{"compound": "3C-SiC", "system": "Au-for-Si substitution (AuSi), μ_tot(q = +1) = 2 μB, μ_tot(q = 0) = 3 μB", "method": "DD-r2SCAN", "remark": "from an extrapolated curve; such barriers missed their lab check, and real ones can be far lower", "classical capture barrier from the configuration-coordinate curves (hole capture at charge 0) [eV]": 0.25}
{"compound": "GaAs(110), with one OH on each top Ga and one H on each top As", "system": "etch step *Ga + *OH + HCl(g) + H2O(g) → *Ga-Cl + H2O(g) + H2O(g) (HCl turning OH into H2O, with H2O as the proton's relay), 1.35 nm² cell", "method": "HSE06-D3(BJ)//r2SCAN+rVV10", "remark": "not checked against measurements; the surface is metastable, as it has a lower form", "co-adsorption energy of both molecules before reaction (negative if bound) [eV]": -1.11, "reaction energy (from the separated reactants to the separated products) [eV]": -0.36, "reaction energy (from the separated reactants to the separated products, at the best site found) [eV]": -0.91, "reaction energy (from the separated reactants to the adsorbed products, before desorption) [eV]": -1.70}
{"compound": "PH adspecies on the Al termination of Ni2Al3(10-11)", "method": "rev-vdW-DF2", "net Bader charge on the adsorbate [e]": -1.44, "work function change on adsorption (one adsorbate per 1.21 nm²) [eV]": 0.03, "highest harmonic wavenumber of the adsorbate [cm-1]": 2125}
{"compound": "loss of one H atom from adsorbed NH3 to the Ir(111) surface, leaving NH2* and H*, at a CH2CHCH2 precoverage of 1.9 per nm²", "system": "lateral cell area: 1.03 nm²", "method": "r2SCAN+rVV10//rev-vdW-DF2", "remark": "the same calculation in rev-vdW-DF2 missed its lab check on clean surfaces' barriers; any barrier to entering the layer is left out", "energy of the transition state relative to the gas-phase reactant [eV]": 0.15}
{"compound": "amorphous InGaZnO4 with 6.9 OH per nm²", "system": "band of the Mo-O stretch of O bonded to Ga and Mo (the lower in wavenumber of 2 such; one mode per cell) at the reacting site after the step O-MoO2Cl* + H2O → O-MoO2(OH)* + HCl (earlier: MoO2Cl2 binds at O-H and loses Cl as HCl), 1.2 nm² cell", "method": "rev-vdW-DF2", "remark": "one small patch, and a learned potential made the glass; the product may have lower forms", "mean length of the stretching bonds [Å]": 1.834}
{"compound": "rock salt Al0.75Sc0.25N with C on 2.08% of the anion sites and O on 2.08% of the anion sites", "system": "unstressed, disorder represented by a single Al36Sc12CN46O quasirandom cell", "method": "r2SCAN+rVV10", "remark": "not checked against measurements", "lattice constant a [Å]": 4.175}
{"compound": "zinc-blende GaP", "space_group": "F-43m, #216", "system": "S–Mg defect pair (SP–MgGa), charge 0, atom: P with 3 Ga at 2.32 to 2.34 Å and 1 Mg at 2.45 Å, 2.5 Å from the defect", "method": "r2SCAN ΔSCF", "remark": "such values missed their lab check, which had only other elements; one k-point can split like atoms by about 0.3 eV", "core-level P 2p binding-energy shift (relative to the perfect crystal) [eV]": -0.54, "initial-state part of the P 2p shift (relative to the perfect crystal) [eV]": -0.64, "final-state (screening) part of the P 2p shift (relative to the perfect crystal) [eV]": 0.10}
{"compound": "Eu-doped, O-deficient tetragonal ZrO2 (P42/nmc) with Eu on 12.5% of cation sites and compensating vacancies on 3.12% of O sites", "system": "unstressed, disorder represented by a single Zr28Eu4O62 quasirandom cell", "method": "HSE06 on r2SCAN+rVV10 geometries", "remark": "not checked against measurements; a more distorted form of the stress-free polar phase is lower; 4f levels left out", "highest filled level relative to the polar Pca21 phase's (aligned at the anions) [eV]": -0.05, "lowest empty level relative to the polar Pca21 phase's (aligned at the anions) [eV]": 0.49}
{"compound": "surface reaction CH2C(O)CHC(CH2)O* + O* ⟶ CH2C(O)CHC(CH)O* + OH* on the Pt(111) slab", "method": "r2SCAN+rVV10//rev-vdW-DF2", "remark": "the same calculation in rev-vdW-DF2 missed its lab check", "activation barrier from the separately adsorbed reactants [eV]": 1.75}
{"compound": "Si(111), with one H on each top Si atom, after adsorbing 3.5 H per nm²", "system": "removal of one surface atom as SiH4(g), 1.15 nm² cell", "method": "HSE06//r2SCAN+rVV10", "remark": "not checked against measurements; a rebuilt layer, which a real surface needn't reach; an upper bound", "removal energy (at the easiest site found, with any ligands taken from the surface) [eV]": 1.92}
{"compound": "the reaction CH3CCHCCH2* → CH3CCHCCH* + H* on Al-terminated NiAl(100)", "method": "harmonic transition-state theory on r2SCAN+rVV10//rev-vdW-DF2", "remark": "the same calculation in rev-vdW-DF2 missed its lab check on barriers", "log10 of the forward rate constant in s⁻¹ (200 °C)": 3.4, "log10 of the forward rate constant in s⁻¹ (300 °C)": 5.2, "log10 of the forward rate constant in s⁻¹ (400 °C)": 6.5, "log10 of the backward rate constant in s⁻¹ (300 °C, per site at unit coverages)": 4.8}
{"compound": "ordered Hf0.5Zr0.5O2", "space_group": "Pc, #7", "system": "N–Mg defect pair (NO–MgHf), polar orthorhombic phase, Hf and Zr in alternate (001) planes, charge +2, spin 1/2, on the O site with 2 Hf and 1 Zr at a mean 2.11 Å, about C1 symmetry, nucleus: O with 1 N at 1.36 Å, 2 Zr at 2.25 to 2.40 Å and 1 Mg at 2.33 Å, 1.36 Å from the atom with the most spin", "method": "r2SCAN on HSE06 geometries", "quadrupole coupling eQVzz/h of ¹⁷O [MHz]": -12.6, "net spin on the atom (in its Voronoi cell) [electrons]": 0.132}
{"compound": "zinc-blende AlAs", "space_group": "F-43m, #216", "system": "vanadium-for-Al substitution, μ_tot(q = 0) = 2 μB, μ_tot(q = -1) = 3 μB", "method": "DFT (r2SCAN)", "remark": "from an extrapolated curve; such barriers missed their lab check, and real ones can be far lower", "classical capture barrier from the configuration-coordinate curves (electron capture at charge 0) [eV]": 0.00}
{"compound": "reaction Al(C2H5)3(g) + 1/2 [NiCl2]2(g) → Ni(s) + Al(C2H5)Cl2(g) + C2H4(g) + C2H6(g)", "method": "optB88-vdW//rev-vdW-DF2", "remark": "this method missed its lab check, putting depositions too far uphill", "electronic reaction energy [eV]": -2.92, "reaction free energy with each gas at 1 bar (200 °C) [eV]": -3.75, "reaction free energy with each gas at 1 bar (300 °C) [eV]": -3.91, "reaction free energy with each gas at 1 bar (400 °C) [eV]": -4.07}
{"compound": "atomic P on the N-terminated ε-TaN(10-11) surface", "system": "1.2 P/nm², most stable site", "method": "rev-vdW-DF2", "largest displacement of a host atom [Å]": 0.15, "strain energy of the host lattice [eV]": 0.30}
{"compound": "bare monoclinic ZrO2(-111)", "system": "ligand transfer O* + PCl3 → O-PCl2* + Cl*, which hands Cl to a top Zr atom (originally bonded to 6 O), 1.33 nm² cell", "method": "RPBE//r2SCAN+rVV10", "remark": "not checked against measurements; the ligand ends on another atom", "reaction energy (from the separated reactants to the product, at the best site found) [eV]": -1.06}
{"compound": "zircon-type ZrSiO4", "system": "H–vacancy defect pair (H(i)–Va(Zr)), charge -3, atom: O with 1 Si at 1.59 Å and 1 Zr at 2.06 Å, 2.2 Å from the defect", "method": "DFT (r2SCAN)", "Bader charge of O (ground state) [e]": -1.44, "change in the Bader charge of O (from the perfect crystal) [e]": 0.04}
{"compound": "H-covered Ge(111) with one adatom bound to each topmost Ge", "system": "etch step (*Ge)SiH3 + HF(g) + H2O(g) → *GeH + H2O(g) + SiH3F(g) (HF breaking the last Si-Ge back bond, with H2O as the proton's relay), 1.25 nm² slab model", "method": "HSE06-D3(BJ)//r2SCAN+rVV10", "remark": "r2SCAN+rVV10 missed its lab check on barriers", "activation barrier (from the adsorbed state) [eV]": 1.08, "transition-state energy (relative to the separated reactants) [eV]": 0.43, "reverse barrier (from the adsorbed products) [eV]": 1.51}
{"compound": "MoP", "space_group": "P-6m2, #187", "system": "Ni diffusing by the vacancy mechanism, occupying the Mo lattice site, associated with a missing Mo atom", "method": "optB86b-vdW on r2SCAN geometries", "remark": "not checked against measurements; activation energies built on it missed their lab check", "migration barrier (within the (001) plane) [eV]": 3.68, "upper bound on the migration barrier (in all three dimensions) [eV]": 5.16, "top of the highest hop in which the guest moves (above the lowest guest-vacancy pair) [eV]": 0.57}
{"compound": "hydrogen interstitial (H_i) in amorphous Sn-Zn oxide with Sn:Zn = 1:2", "system": "EF at the CBM, referenced to ½H2", "method": "DD-PBE0", "remark": "a learned potential made the glass; not checked against measurements; some of its traps are shallow in r2SCAN, and may ionise in a larger cell", "standard deviation over sites of the formation energy (charge -1) [eV]": 0.45, "standard deviation over sites of the formation energy (charge -1, counting only the hydride at -1) [eV]": 0.40}
{"compound": "TaC", "space_group": "Fm-3m, #225", "system": "interstitial Sn diffusion", "method": "RPBE on r2SCAN geometries", "remark": "not checked against measurements", "migration barrier (in all three dimensions) [eV]": 3.86, "solution energy at the highest saddle (against bulk Sn) [eV]": 16.57, "energy of the true interstitial above the lowest form, where it takes a host atom's site [eV]": 2.52, "migration barrier as a true interstitial, never resting on a host atom's site [eV]": 1.34}
{"compound": "the reaction HCHO* → HCO* + H* on Ru(0001) precovered with 2.5 acac per nm²", "system": "1.59 nm² cell, acac: acetylacetonate", "method": "r2SCAN+rVV10//rev-vdW-DF2", "remark": "the same calculation in rev-vdW-DF2 missed its lab check on clean surfaces' barriers; an adsorbed state may be short-lived", "reverse activation barrier from the separately adsorbed products [eV]": 0.90}
{"compound": "free-standing SnO2 in the rutile structure (P42/mnm, (110) slab, thickness = 4 cation layers)", "system": "2×1 supercell of 43 Å², on each face 1 O sites each replaced by 2 F", "method": "r2SCAN on r2SCAN+rVV10 geometries", "remark": "not checked against measurements", "surface energy (mean of both faces, relative to the crystal and free HF and H2O at 0 K) [J/m²]": 0.51, "energy relative to the bulk rutile (P42/mnm) phase and free HF and H2O at 0 K [meV per cation]": 171.1, "energy change from the bare film (per O replaced by 2 F, taking up HF and giving off H2O, negative if favorable) [eV]": -2.129, "magnitude of the difference between its faces' vacuum levels [eV]": 0.00}
{"compound": "ZrSi2", "space_group": "Cmcm, #63", "system": "Ga-for-Si substitution (GaSi), most stable of the symmetry-inequivalent sites, chemical-potential limits from the pure elements or the onset of spontaneous vacancies, other compounds neglected", "method": "DFT (r2SCAN)", "remark": "not checked against measurements", "solution energy (Zr-rich, Ga from bulk Ga) [eV]": -0.96, "solution energy (Si-rich, Ga from bulk Ga) [eV]": -0.17}